amorphous SiO2 of ordinary density, built by bond switching, reaction Si-O + HF → Si-F + H-O of one molecule with one Si-O bond, at one 1.63 Å bond picked as typical, with the attacked Si bonded to 4 O, and the leaving O to 2 Si at an angle of 130° to the bond, in the product / r²SCAN+rVV10 (remark: the glass is a bond-switching model) / net Bader charge of the silicon atom under attack 3.28 e / AIM charge on the departing oxygen atom -1.49 e / atoms-in-molecules (AIM) net charge of the molecule's fluorine -0.85 e / net atomic charge of the transferred H from Bader analysis 0.67 e
Si27C18O45H54 model of organosilicate glass (SiCOH) with a methyl-to-silicon ratio of 2:3, reaction Si-O + H2O → Si-OH + H-O of one molecule with one Si-O bond, at the top of the barrier, for one 1.63 Å bond picked for a low TS, first shell of attacked Si: 4 O, of leaving O: 2 Si, angle at that O: 126° / r²SCAN+rVV10 (remark: the glass is a bond-switching model) / net Bader charge of the silicon atom under attack 3.26 e / AIM charge on the departing oxygen atom -1.57 e / atoms-in-molecules (AIM) net charge of the molecule's oxygen -1.41 e / net atomic charge of the transferred H from Bader analysis 0.67 e
Si36N22C28H54 model of a-SiCN:H at 39 at% H, reaction Si-CH3 + HF → Si-F + CH4 of one molecule with one Si-CH3 bond, at one 1.87 Å bond picked for a low transition state, with the attacked Si bonded to 2 N and 2 C, and the leaving C to 3 H and 1 Si at angles of 110°, 111° and 113° to the bond, before the molecule comes / r²SCAN+rVV10 (remark: the glass is a bond-switching model) / net Bader charge of the silicon atom under attack 2.95 e / AIM charge on the departing carbon atom -0.74 e
amorphous SiOCN containing 11 atomic percent hydrogen (modeled as Si40O40N18C10H14), reaction Si-O + H2 → Si-H + H-O of one molecule with one Si-O bond, in the pre-reaction complex at one 1.67 Å bond selected for its low-energy transition state, attacked Si coordinated to 3 O and 1 C, leaving O to 2 Si at 158° to that bond / r²SCAN+rVV10 (remark: the glass is a bond-switching model) / net Bader charge of the silicon atom under attack 3.13 e / AIM charge on the departing oxygen atom -1.64 e / Bader charge on the attacking H atom of the molecule -0.03 e / net atomic charge of the transferred H from Bader analysis 0.03 e
F-doped silicon oxide (SiOF) with 7 at.% F (amorphous Si36F8O68 model), reaction Si-F + HF → Si-F + HF of one molecule with one Si-F bond, at one 1.58 Å bond picked as typical, with the attacked Si bonded to F at 1.58, O at 1.60, O at 1.61 and O at 1.61 Å, and the leaving F to 1 Si, before the molecule comes / r²SCAN+rVV10 (remark: the glass is a bond-switching model) / net Bader charge of the silicon atom under attack 3.28 e / AIM charge on the departing fluorine atom -0.85 e
P-doped amorphous SiO2 (PSG) with eight Si atoms for every P atom (simulation cell Si32P4O74), reaction Si-O + H2O → Si-OH + H-O of one molecule with one Si-O bond, at the top of the barrier, for one 1.62 Å bond picked for a low TS, first shell of attacked Si: 4 O, of leaving O: 2 Si, angle at that O: 132° / r²SCAN+rVV10 (remark: the glass is a bond-switching model) / net Bader charge of the silicon atom under attack 3.26 e / AIM charge on the departing oxygen atom -1.54 e / atoms-in-molecules (AIM) net charge of the molecule's oxygen -1.44 e / net atomic charge of the transferred H from Bader analysis 0.67 e
amorphous HfSiO4, reaction Si-O + H2O → Si-OH + H-O of one molecule with one Si-O bond, at one 1.68 Å bond picked for a low product, with the attacked Si bonded to 4 O, and the leaving O to 2 Si at an angle of 130° to the bond, before the molecule comes / r²SCAN+rVV10 (remark: a learned potential made the glass) / net Bader charge of the silicon atom under attack 3.24 e / AIM charge on the departing oxygen atom -1.63 e
bridged organosilica glass (SiCOH) with 25% CH2 and 75% O bridges (simulated as Si32C16O48H32), reaction Si-O + H2 → Si-H + H-O of one molecule with one Si-O bond, once the molecule has reacted with one 1.63 Å bond chosen for a low TS, where the attacked Si had bonds to 3 O and 1 C, and the leaving O to 2 Si with a bond angle of 138° / r²SCAN+rVV10 (remark: the glass is a bond-switching model) / net Bader charge of the silicon atom under attack 3.02 e / AIM charge on the departing oxygen atom -1.45 e / Bader charge on the attacking H atom of the molecule -0.67 e / net atomic charge of the transferred H from Bader analysis 0.61 e
a-Al2SiO5, reaction Si-O + NH3 → Si-NH2 + H-O of one molecule with one Si-O bond, at one 1.61 Å bond picked for a low transition state, with the attacked Si bonded to 4 O, and the leaving O to 1 Si and 1 Al at an angle of 122° to the bond, in the product / r²SCAN+rVV10 (remark: a learned potential made the glass; other bonds change too; the attacked bond doesn't fully break) / net Bader charge of the silicon atom under attack 3.24 e / AIM charge on the departing oxygen atom -1.49 e / atoms-in-molecules (AIM) net charge of the molecule's nitrogen -1.63 e / net atomic charge of the transferred H from Bader analysis 0.65 e
a-SiOC (9 at.% C, H-free, Si42C10O64 supercell), reaction Si-O + HF → Si-F + H-O of one molecule with one Si-O bond, in the transition state, for a 1.6 Å bond chosen as representative, where the Si under attack is bound to 3 O and 1 C and the departing O to 2 Si at 131° to the bond / r²SCAN+rVV10 (remark: the glass is a bond-switching model; the attacked bond doesn't fully break; a higher saddle may lie on the way) / net Bader charge of the silicon atom under attack 3.12 e / AIM charge on the departing oxygen atom -1.53 e / atoms-in-molecules (AIM) net charge of the molecule's fluorine -0.84 e / net atomic charge of the transferred H from Bader analysis 0.69 e
amorphous hydrogenated silicon carbide (a-SiC:H) containing 42 at.% hydrogen (Si40C44H60 model), reaction Si-H + H2O → Si-OH + H2 of one molecule with one Si-H bond, at one 1.49 Å bond picked for a low transition state, with the attacked Si bonded to H at 1.49, C at 1.86, C at 1.90 and C at 1.92 Å, and the leaving H to 1 Si, at the transition state / r²SCAN+rVV10 (remark: the glass is a bond-switching model) / net Bader charge of the silicon atom under attack 2.82 e / AIM charge on the departing hydrogen atom -0.60 e / atoms-in-molecules (AIM) net charge of the molecule's oxygen -1.37 e / net atomic charge of the transferred H from Bader analysis 0.56 e
amorphous Si2N2O, reaction Si-N + H2 → Si-H + H-N of one molecule with one Si-N bond, at one 1.77 Å bond picked for a low transition state, with the attacked Si bonded to 4 N, and the leaving N to 3 Si at angles of 120° and 132° to the bond, with the molecule beside it, before it reacts / r²SCAN+rVV10 (remark: a learned potential made the glass) / net Bader charge of the silicon atom under attack 3.06 e / AIM charge on the departing nitrogen atom -2.30 e / Bader charge on the attacking H atom of the molecule -0.02 e / net atomic charge of the transferred H from Bader analysis 0.00 e